CuCrS2 (copper chromium disulfide) in R3m, (11-20) face, slab thickness = 3.5 Å
functional: WC
remark: doubtful: it includes the strain energy of another functional's geometry
surface formation energy: 0.7 J/m²

ordered Ga0.75Al0.25P0.5Sb0.5 in P3m1, (11-20) face, slab thickness = 6.1 Å
functional: HSE06
remark: doubtful: it includes the strain energy of another functional's geometry
surface formation energy: 0.5 J/m²

Tl2PdHgCl6 in C2/m, (100) surface, 10.3 Å film
functional: LDA
remark: doubtful: it includes the strain energy of another functional's geometry
surface formation energy: 0.1 J/m²

YIrZn in Cmcm, (100) face, slab thickness = 4.1 Å
functional: HSEsol
remark: doubtful: it includes the strain energy of another functional's geometry
surface formation energy: 1.5 J/m²

NbCo2 in P63/mmc, (10-10) face, slab thickness = 12.2 Å
functional: r²SCAN
remark: doubtful
surface formation energy: 2.6 J/m²

TiTaNb in I4mm, (100) face, slab thickness = 6.5 Å
functional: PBEsol
remark: doubtful: the cells may differ in a second way, such as a distortion that only some of them made, so their differences needn't come from the stated change
surface formation energy: 2.3 J/m²

LiVSi2O6 clinopyroxene in C2/c, (110) face, slab thickness = 12.5 Å
functional: r2SCAN+D3(BJ)
surface formation energy: 1.2 J/m²

PdIn4 in P4/nbm, (101) face, slab thickness = 6.4 Å
functional: r²SCAN
remark: doubtful: it includes the strain energy of another functional's geometry
surface formation energy: 0.6 J/m²

orthorhombic plumbous chloride, (001) face, slab thickness = 10.0 Å
functional: LDA
remark: doubtful: it includes the strain energy of another functional's geometry
surface formation energy: 0.4 J/m²

Fe2Pt in I41/amd, (001) face, slab thickness = 11.3 Å
functional: PBEsol
surface formation energy: 2.2 J/m²

ScGe2 in Cmcm, (100) surface, 3.9 Å film
functional: optB86b-vdW
remark: doubtful: it includes the strain energy of another functional's geometry
surface formation energy: 1.5 J/m²

VMn2Co in Fm-3m, (110) face, slab thickness = 6.0 Å
functional: LDA
remark: doubtful: it includes the strain energy of another functional's geometry
surface formation energy: 3.3 J/m²

Ba2Zn2O2SeTe in P3m1, (11-20) face, slab thickness = 8.4 Å
functional: r²SCAN
surface formation energy: 0.4 J/m²

Ti3MoCu2 in P4/mmm, (110) face, slab thickness = 4.4 Å
functional: LDA
remark: doubtful: it includes the strain energy of another functional's geometry
surface formation energy: 2.2 J/m²

Pd2Au in C2/c, (001) face, slab thickness = 9.2 Å
functional: r²SCAN
surface formation energy: 1.2 J/m²

Sr2MgSb2 in Cmc21, (100) face, slab thickness = 4.7 Å
functional: r²SCAN
surface formation energy: 0.7 J/m²

V2Ti2O7 in C2/m, (010) surface, 12.8 Å film
functional: r²SCAN
surface formation energy: 1.2 J/m²

AuAg4In in C2/m, (100) face, slab thickness = 8.7 Å
functional: PET-OMat-S (machine-learned potential)
surface formation energy: 0.8 J/m²

PtNi6Zn2 in C2/m, (100) face, slab thickness = 15.1 Å
functional: vdW-DF
remark: doubtful: it includes the strain energy of another functional's geometry
surface formation energy: 2.0 J/m²

Y2Cr2CSi2 in C2/m, (100) face, slab thickness = 4.3 Å
functional: r2SCAN+rVV10
remark: doubtful: it includes the strain energy of another functional's geometry
surface formation energy: 2.2 J/m²

Pd4Cu in I4/mmm, (110) face, slab thickness = 5.8 Å
functional: r²SCAN
surface formation energy: 1.8 J/m²

NiAl5 in P-3m1, (11-20) face, slab thickness = 5.6 Å
functional: r²SCAN
surface formation energy: 1.2 J/m²

V3Au2 in I4/mmm, (110) face, slab thickness = 8.6 Å
functional: PBEsol
surface formation energy: 1.9 J/m²

Sc2AgGa2 in C2/m, (010) face, slab thickness = 6.3 Å
functional: MACE-MPA-0 (machine-learned potential)
surface formation energy: 1.2 J/m²

Mg2TaN3 in C2/m, (010) face, slab thickness = 4.6 Å
functional: PBEsol
surface formation energy: 3.6 J/m²

In2GeTe6 in C2/c, (010) face, slab thickness = 13.4 Å
functional: PBEsol
surface formation energy: 0.3 J/m²

PdNi2Au3Sn6 in P-3m1, (10-10) face, slab thickness = 7.1 Å
functional: HSEsol
remark: doubtful: it includes the strain energy of another functional's geometry
surface formation energy: 1.0 J/m²

Nb8Fe in Fmmm, (001) face, slab thickness = 13.6 Å
functional: PBEsol
surface formation energy: 2.5 J/m²

Ti5As2S in Pbam, (100) face, slab thickness = 10.2 Å
functional: PBEsol
surface formation energy: 2.1 J/m²

RhIn2 in Fm-3m, (111) face, slab thickness = 3.6 Å
functional: r2SCAN+SOC
surface formation energy: 0.9 J/m²

ZrAg5 in C2/m, (110) face, slab thickness = 11.0 Å
functional: optB88-vdW
remark: doubtful: it includes the strain energy of another functional's geometry
surface formation energy: 1.5 J/m²

SrZrPt2 in P4/mmm, (110) face, slab thickness = 9.6 Å
functional: rMS-RPBEl
remark: doubtful: it includes the strain energy of another functional's geometry
surface formation energy: 0.8 J/m²